Calculations on rubidium hexaiodotellurate in Fm-3m (at the lattice parameters of Cs2TeI6) with GGA-PBEsol yield an orientationally averaged electronic relative permittivity ε_r,∞ of 5.741, a mean long-wavelength refractive index of 2.396 and a birefringence Δn (n_e − n_o) of 0.000.
With GGA-PBEsol, we obtain for ordered Mg0.4Hg0.2Zn0.4Se in I-4m2 (under 0.5 GPa pressure) (remark: doubtful) an orientationally averaged electronic relative permittivity ε_r,∞ of 7.057 and a mean long-wavelength refractive index of 2.656.
With r²SCAN, we obtain for LuScTi2O7 in C2 an orientationally averaged electronic relative permittivity ε_r,∞ of 4.150 and a mean long-wavelength refractive index of 2.037.
With PBEsol+U, we obtain for Zr2TiGeO8 in Pmmm an orientationally averaged electronic relative permittivity ε_r,∞ of 5.629 and a mean long-wavelength refractive index of 2.373.